ZrGeO₄ [C2/c], Ru incorporated on the Zr sublattice, 1 in 4 by DD-RSH-CAM => computed gap between filled and empty levels 3.683 eV, net spin moment of the cell 2 μB, largest spin moment on one atom 1.790 μB